First-principles data

## CdHgTe₂ (cadmium mercury telluride) (space group I4̄2d), lead-on-cadmium substitution (PbCd), on 1 of 8 sublattice sites
r2SCAN meta-GGA results
net spin magnetisation per cell: 0.000 μ_B
max. atomic spin moment ms: 0.000 μ_B

## Ba2 Cu1 Ge1 Si2 (space group Fmmm), neutral barium vacancy (VBa) (next to 2 Cu, 2 Ge and 8 Si), 24-atom supercell
r2SCAN+SOC results
N(E) within ~0.4 eV of EF: 0.389 states/eV per atom

## V3Se (space group Pm-3n)
PET-OMat-S (machine-learned potential) results
vL (polycrystal): 6.096 km/s
vt (polycrystal): 3.365 km/s
Debye characteristic temperature from elastic data: 472.7 K

## RuH (space group Fm-3m)
PBEsol+DMFT results
largest local d moment surviving at long times in the paramagnet: 0.150 μ_B
max. instantaneous d moment: 1.549 μ_B

## intermetallic Ba₂Au₃AgGa₄ (space group C222)
DFT (PBEsol) results
unit-cell edge length a: 6.515 angstrom
b-axis lattice constant: 6.522 angstrom
lattice constant c: 10.42 angstrom

## intermetallic La₂PtGa (space group P2₁/m)
MACE-MPA-0 (machine-learned potential) results
ΔHf: -0.86 eV per atom

## Sr₂Pt₃GaSi₄ (strontium platinum gallium silicide) (space group C222), aluminum-on-silicon substitution (AlSi) (site 1 of 3), on 1 of 12 sublattice sites
r2SCAN meta-GGA results
energy of substitution: -0.37 eV

## BaHfSn₂O₇ (barium hafnium tin oxide) (space group C2)
HSE06 hybrid DFT results
CBM effective mass: 0.42 m0

## W2Mo3Se10 (space group Cm), sheet, 1 layer
HSE06+D3(BJ) results
computed Eg: 1.93 eV
experimental value: bulk Mo0.6W0.4Se2 (alloy, P63/mmc): smallest direct gap 1.55 eV (single crystal, 300 K, A exciton transition energy, exciton binding not added, piezoreflectance)

## YAgZrS₄ (yttrium silver zirconium sulfide) (space group Imma), bromine-on-sulfur substitution (BrS) (next to 1 Ag, 2 Y and 1 Zr), on 1 of 16 sublattice sites
HSE06 hybrid DFT results
remark: doubtful: it includes the strain energy of another functional's geometry
energy of substitution: 0.34 eV

## Zr₂NiCu₃Si₄ (zirconium nickel copper silicide) (space group P4̄m2)
HSE06 hybrid DFT results
N(E) within ~0.4 eV of EF: 0.196 states/eV per atom

## Ag2 In1 Sb1 Se4 (space group Aem2)
DFT (PBEsol) results
V/N: 27.5 A^3/atom